Calculated properties

## slab model of the monoclinic ZrO₂ (110) surface (P21/c, free-standing, 8 cation layers), at +1.5% biaxial strain, bare
r²SCAN+rVV10 results
remark: not checked against measurements
mean cation–anion bond length in cation layer 1 (numbered from the surface, average of the two faces): 2.087 Å
mean cation–anion bond length in cation layer 2 (numbered from the surface, average of the two faces): 2.145 Å
mean cation–anion bond length in cation layer 3 (numbered from the surface, average of the two faces): 2.141 Å
mean cation–anion bond length in cation layer 4 (numbered from the surface, average of the two faces): 2.148 Å

## isolated slab with 5 metal-atom layers built from bulk P42/nmc HfO₂ in the (101) orientation, indexed on a 3.6 × 3.6 × 5.2 Å cell, at -3% biaxial strain, bare
r²SCAN+rVV10 results
remark: not checked against measurements
mean cation–anion bond length in cation layer 1 (numbered from the surface, average of the two faces): 2.154 Å
mean cation–anion bond length in cation layer 2 (numbered from the surface, average of the two faces): 2.143 Å
mean cation–anion bond length in cation layer 3 (numbered from the surface, average of the two faces): 2.140 Å

## slab model of the monoclinic Hf₀.₅Zr₀.₅O₂ (110) surface (P21/c, free-standing, 8 cation layers), Hf and Zr in alternate planes, at -1.5% biaxial strain, bare
r²SCAN+rVV10 results
remark: not checked against measurements
mean cation–anion bond length in cation layer 1 (numbered from the higher-vacuum-level side): 2.061 Å
mean cation–anion bond length in cation layer 2 (numbered from the higher-vacuum-level side): 2.119 Å
mean cation–anion bond length in cation layer 3 (numbered from the higher-vacuum-level side): 2.118 Å
mean cation–anion bond length in cation layer 4 (numbered from the higher-vacuum-level side): 2.122 Å
mean cation–anion bond length in cation layer 5 (numbered from the higher-vacuum-level side): 2.123 Å
mean cation–anion bond length in cation layer 6 (numbered from the higher-vacuum-level side): 2.118 Å